Simulation summary

compound  space group  method  result
Zr4SnGe  Imma, No. 74  HSE06  density of states within about 0.4 eV of the Fermi level 0.613 states/eV per atom
LiCa2BiO  P4/mmm  MACE-MPA-0 (machine-learned potential)  formation energy -1.66 eV/atom